orthorhombic TiTaSi$_{4}$ in Amm2, no. 38, neutral vacancy on the Ti sublattice (V$_{Ti}$), 30-atom supercell, elemental reference states by rev-vdW-DF2 (remark: doubtful: it includes the strain energy of another functional's geometry) => formation energy 1.90 eV
monoclinic LaYNb$_{2}$O$_{8}$ in C2, no. 5, substitutional Ti on the Nb site (Ti$_{Nb}$) (site 2 of 2), 1-in-4 replacement by r2SCAN meta-GGA (remark: doubtful: it includes the strain energy of another functional's geometry) => substitutional energy 1.46 eV
SrI2 in Pnma, (001) surface, 8.5 Å film by PBE0@PBE => CBM depth below vacuum 3.39 eV
hexagonal Y$_{4}$P$_{2}$S$_{3}$ in P$\bar{6}$m2, no. 187, substitutional F on the S site (F$_{S}$), 1-in-9 replacement by DFT-LDA => substitutional energy -2.79 eV
orthorhombic ordered W$_{0.5}$Mo$_{0.5}$O$_{3}$ in Amm2, no. 38, 2D slab, layer number N = 1 by optB88-vdW => cleaving energy 0.45 J/m²
hexagonal LiZnSb (lithium zinc antimonide) in P6$_{3}$mc, no. 186, (11$\bar{2}$0) surface, 6.5 Å slab by DFT (PBE) => theoretical minimum direct energy gap 0.790 eV
tetragonal AuBr (gold monobromide) in P4$_{2}$/ncm, no. 138, 2D slab, layer count 2 by DFT-LDA => theoretical electronic band gap 1.59 eV
tetragonal Tl$_{3}$InS$_{4}$ in I422, no. 97 by r2SCAN meta-GGA => directional harmonic mean hole mass ⟨1/m$_{h}$*⟩⁻¹ 0.544 m₀